{"compound": "beta-Ga2O3", "space_group": "C2/m", "system": "Li on Ga's site next to interstitial H, in its lowest form at each charge", "method": "r²SCAN", "remark": "the supercell may bias an open shell's anisotropy; not checked against measurements", "lowest principal value of the elastic dipole (positive if it expands the crystal) (charge +1, Fermi level at the valence band top) [eV]": -4.1, "middle principal value of the elastic dipole (positive if it expands the crystal) (charge +1, Fermi level at the valence band top) [eV]": 3.9, "highest principal value of the elastic dipole (positive if it expands the crystal) (charge +1, Fermi level at the valence band top) [eV]": 9.6}
{"compound": "wurtzite AlN", "system": "oxygen incorporated on the nitrogen sublattice neighboring a vacancy on the nitrogen sublattice, ground-state configuration along the migration path", "method": "r²SCAN", "remark": "the pair may not be bound; a rival form or path lies close; a doubtful electronic state; not checked against measurements", "lowest principal value of the elastic dipole (positive if it expands the crystal) (charge +2, Fermi level at the valence band top) [eV]": -7.4, "middle principal value of the elastic dipole (positive if it expands the crystal) (charge +2, Fermi level at the valence band top) [eV]": -7.1, "highest principal value of the elastic dipole (positive if it expands the crystal) (charge +2, Fermi level at the valence band top) [eV]": 9.9}
{"compound": "zinc-blende AlAs", "space_group": "F-43m", "system": "C on As's site next to a vacancy of As, in its lowest form at each charge", "method": "r²SCAN", "remark": "not checked against measurements", "lowest principal value of the elastic dipole (positive if it expands the crystal) (charge 0) [eV]": -22.4, "middle principal value of the elastic dipole (positive if it expands the crystal) (charge 0) [eV]": -21.7, "highest principal value of the elastic dipole (positive if it expands the crystal) (charge 0) [eV]": -12.1}
{"compound": "wurtzite GaN", "system": "aluminum incorporated on the gallium sublattice neighboring fluorine incorporated on the nitrogen sublattice, most favourable atomic arrangement for each defect charge", "method": "HSE", "remark": "not checked against measurements", "lowest principal value of the elastic dipole (positive if it expands the crystal) (charge 0) [eV]": -4.6, "middle principal value of the elastic dipole (positive if it expands the crystal) (charge 0) [eV]": 5.4, "highest principal value of the elastic dipole (positive if it expands the crystal) (charge 0) [eV]": 13.5}
{"compound": "3C-SiC", "space_group": "F-43m", "system": "interstitial Ge, in the lowest form on its migration path", "method": "r²SCAN", "remark": "not checked against measurements", "lowest principal value of the elastic dipole (positive if it expands the crystal) (charge +4, Fermi level at the valence band top) [eV]": 17.4, "middle principal value of the elastic dipole (positive if it expands the crystal) (charge +4, Fermi level at the valence band top) [eV]": 18.5, "highest principal value of the elastic dipole (positive if it expands the crystal) (charge +4, Fermi level at the valence band top) [eV]": 19.0}
{"compound": "θ-Al2O3", "space_group": "C2/m", "system": "F on O's site next to N on O's site, in its lowest form at each charge", "method": "DD-r2SCAN", "remark": "the supercell may bias an open shell's anisotropy; not checked against measurements", "lowest principal value of the elastic dipole (positive if it expands the crystal) (charge +1, Fermi level at the valence band top) [eV]": 2.3, "middle principal value of the elastic dipole (positive if it expands the crystal) (charge +1, Fermi level at the valence band top) [eV]": 5.4, "highest principal value of the elastic dipole (positive if it expands the crystal) (charge +1, Fermi level at the valence band top) [eV]": 8.5}
{"compound": "bcc Nb", "system": "boron interstitial defect, ground-state configuration along the migration path", "method": "r²SCAN", "remark": "the same calculation in PBEsol missed its lab check", "lowest principal value of the elastic dipole (positive if it expands the crystal) [eV]": 9.9, "middle principal value of the elastic dipole (positive if it expands the crystal) [eV]": 9.9, "highest principal value of the elastic dipole (positive if it expands the crystal) [eV]": 16.9}
{"compound": "body-centered cubic Ta", "system": "fluorine interstitial defect, ground-state configuration along the migration path", "method": "GGA-PBEsol", "remark": "this method missed its lab check", "lowest principal value of the elastic dipole (positive if it expands the crystal) [eV]": 10.6, "middle principal value of the elastic dipole (positive if it expands the crystal) [eV]": 10.6, "highest principal value of the elastic dipole (positive if it expands the crystal) [eV]": 17.3}
{"compound": "diamond cubic Si", "system": "substitutional boron neighboring substitutional nitrogen, most favourable atomic arrangement for each defect charge", "method": "HSE", "lowest principal value of the elastic dipole (positive if it expands the crystal) (charge 0) [eV]": -24.9, "middle principal value of the elastic dipole (positive if it expands the crystal) (charge 0) [eV]": -24.9, "highest principal value of the elastic dipole (positive if it expands the crystal) (charge 0) [eV]": -3.9}
{"compound": "anatase TiO2", "system": "silicon interstitial defect, ground-state configuration along the migration path", "method": "HSE", "remark": "not checked against measurements", "lowest principal value of the elastic dipole (positive if it expands the crystal) (charge +4, Fermi level at the valence band top) [eV]": 16.3, "middle principal value of the elastic dipole (positive if it expands the crystal) (charge +4, Fermi level at the valence band top) [eV]": 19.6, "highest principal value of the elastic dipole (positive if it expands the crystal) (charge +4, Fermi level at the valence band top) [eV]": 19.9}
{"compound": "diamond (C)", "system": "substitutional cadmium, most favourable atomic arrangement for each defect charge", "method": "DD-r2SCAN", "lowest principal value of the elastic dipole (positive if it expands the crystal) (charge 0) [eV]": 39.9, "middle principal value of the elastic dipole (positive if it expands the crystal) (charge 0) [eV]": 39.9, "highest principal value of the elastic dipole (positive if it expands the crystal) (charge 0) [eV]": 53.4}
{"compound": "CaF2-type CoSi2", "system": "vanadium incorporated on the cobalt sublattice", "method": "GGA-PBEsol", "remark": "not checked against measurements", "lowest principal value of the elastic dipole (positive if it expands the crystal) [eV]": -0.7, "middle principal value of the elastic dipole (positive if it expands the crystal) [eV]": 12.9, "highest principal value of the elastic dipole (positive if it expands the crystal) [eV]": 12.9}
{"compound": "beta-Si3N4", "space_group": "P6_3/m, hexagonal", "system": "chromium incorporated on the silicon sublattice, most favourable atomic arrangement for each defect charge", "method": "DD-r2SCAN", "remark": "the supercell may bias an open shell's anisotropy; not checked against measurements", "lowest principal value of the elastic dipole (positive if it expands the crystal) (charge -1, Fermi level at the valence band top) [eV]": 7.5, "middle principal value of the elastic dipole (positive if it expands the crystal) (charge -1, Fermi level at the valence band top) [eV]": 11.3, "highest principal value of the elastic dipole (positive if it expands the crystal) (charge -1, Fermi level at the valence band top) [eV]": 20.5}
{"compound": "HfO2", "space_group": "Pca2_1, orthorhombic", "system": "vacancy on the oxygen sublattice neighboring a hydrogen interstitial defect, most favourable atomic arrangement for each defect charge", "method": "DD-r2SCAN", "remark": "not checked against measurements", "lowest principal value of the elastic dipole (positive if it expands the crystal) (charge -3, Fermi level at the valence band top) [eV]": -0.6, "middle principal value of the elastic dipole (positive if it expands the crystal) (charge -3, Fermi level at the valence band top) [eV]": 12.3, "highest principal value of the elastic dipole (positive if it expands the crystal) (charge -3, Fermi level at the valence band top) [eV]": 21.5}
{"compound": "alpha-Ti", "system": "substitutional molybdenum", "method": "GGA-PBEsol", "remark": "this method missed its lab check", "lowest principal value of the elastic dipole (positive if it expands the crystal) [eV]": -5.8, "middle principal value of the elastic dipole (positive if it expands the crystal) [eV]": -2.1, "highest principal value of the elastic dipole (positive if it expands the crystal) [eV]": 3.4}
{"compound": "zircon-type HfSiO4", "system": "hydrogen interstitial defect, most favourable atomic arrangement for each defect charge", "method": "DD-r2SCAN", "remark": "not checked against measurements", "lowest principal value of the elastic dipole (positive if it expands the crystal) (charge +1, Fermi level at the valence band top) [eV]": -0.4, "middle principal value of the elastic dipole (positive if it expands the crystal) (charge +1, Fermi level at the valence band top) [eV]": 2.5, "highest principal value of the elastic dipole (positive if it expands the crystal) (charge +1, Fermi level at the valence band top) [eV]": 6.1}
{"compound": "α-quartz SiO2", "system": "fluorine interstitial defect neighboring a hydrogen interstitial defect, most favourable atomic arrangement for each defect charge", "method": "DD-r2SCAN", "remark": "not checked against measurements", "lowest principal value of the elastic dipole (positive if it expands the crystal) (charge 0) [eV]": 2.6, "middle principal value of the elastic dipole (positive if it expands the crystal) (charge 0) [eV]": 8.0, "highest principal value of the elastic dipole (positive if it expands the crystal) (charge 0) [eV]": 10.5}
{"compound": "ordered Hf0.5Zr0.5O2", "space_group": "Pc, monoclinic", "system": "sulfur incorporated on the oxygen sublattice, ordered alloy, ground-state structure in each charge state", "method": "DD-r2SCAN", "remark": "not checked against measurements", "lowest principal value of the elastic dipole (positive if it expands the crystal) (charge 0) [eV]": 1.9, "middle principal value of the elastic dipole (positive if it expands the crystal) (charge 0) [eV]": 14.6, "highest principal value of the elastic dipole (positive if it expands the crystal) (charge 0) [eV]": 23.2}
{"compound": "hexagonal La2O3", "space_group": "P-3m1", "system": "Cr on La's site, in its lowest form at each charge", "method": "r²SCAN", "remark": "the supercell may bias an open shell's anisotropy; not checked against measurements", "lowest principal value of the elastic dipole (positive if it expands the crystal) (charge 0) [eV]": -9.7, "middle principal value of the elastic dipole (positive if it expands the crystal) (charge 0) [eV]": -6.8, "highest principal value of the elastic dipole (positive if it expands the crystal) (charge 0) [eV]": -0.1}
{"compound": "bixbyite In2O3", "space_group": "Ia-3", "system": "interstitial Si, in the lowest form on its migration path", "method": "GGA-PBEsol", "remark": "not checked against measurements", "lowest principal value of the elastic dipole (positive if it expands the crystal) (charge +4, Fermi level at the valence band top) [eV]": 24.1, "middle principal value of the elastic dipole (positive if it expands the crystal) (charge +4, Fermi level at the valence band top) [eV]": 26.7, "highest principal value of the elastic dipole (positive if it expands the crystal) (charge +4, Fermi level at the valence band top) [eV]": 30.9}
{"compound": "MgO", "space_group": "Fm-3m", "system": "N on O's site next to a vacancy of Mg, in its lowest form at each charge", "method": "HSE", "remark": "the supercell may bias an open shell's anisotropy; not checked against measurements", "lowest principal value of the elastic dipole (positive if it expands the crystal) (charge -1, Fermi level at the valence band top) [eV]": 3.0, "middle principal value of the elastic dipole (positive if it expands the crystal) (charge -1, Fermi level at the valence band top) [eV]": 3.0, "highest principal value of the elastic dipole (positive if it expands the crystal) (charge -1, Fermi level at the valence band top) [eV]": 10.0}
{"compound": "zincblende Si0.5Ge0.5", "system": "vanadium interstitial defect, ordered alloy, ground-state structure in each charge state", "method": "r²SCAN", "remark": "the spin is unsure; not checked against measurements", "lowest principal value of the elastic dipole (positive if it expands the crystal) (charge 0) [eV]": 1.5, "middle principal value of the elastic dipole (positive if it expands the crystal) (charge 0) [eV]": 1.5, "highest principal value of the elastic dipole (positive if it expands the crystal) (charge 0) [eV]": 3.3}
{"compound": "m-ZrO2", "system": "oxygen self-interstitial neighboring an oxygen self-interstitial, most favourable atomic arrangement for each defect charge", "method": "DD-r2SCAN", "remark": "not checked against measurements", "lowest principal value of the elastic dipole (positive if it expands the crystal) (charge +2, Fermi level at the valence band top) [eV]": 3.7, "middle principal value of the elastic dipole (positive if it expands the crystal) (charge +2, Fermi level at the valence band top) [eV]": 12.6, "highest principal value of the elastic dipole (positive if it expands the crystal) (charge +2, Fermi level at the valence band top) [eV]": 15.6}
{"compound": "bixbyite Sc2O3", "system": "hydrogen interstitial defect neighboring a hydrogen interstitial defect, most favourable atomic arrangement for each defect charge", "method": "HSE", "remark": "not checked against measurements", "lowest principal value of the elastic dipole (positive if it expands the crystal) (charge 0) [eV]": 3.0, "middle principal value of the elastic dipole (positive if it expands the crystal) (charge 0) [eV]": 5.3, "highest principal value of the elastic dipole (positive if it expands the crystal) (charge 0) [eV]": 6.2}
{"compound": "BN", "space_group": "F-43m", "system": "vacancy of B next to a vacancy of N, in its lowest form at each charge", "method": "r²SCAN", "remark": "not checked against measurements", "lowest principal value of the elastic dipole (positive if it expands the crystal) (charge -2, Fermi level at the valence band top) [eV]": -0.5, "middle principal value of the elastic dipole (positive if it expands the crystal) (charge -2, Fermi level at the valence band top) [eV]": -0.5, "highest principal value of the elastic dipole (positive if it expands the crystal) (charge -2, Fermi level at the valence band top) [eV]": -0.2}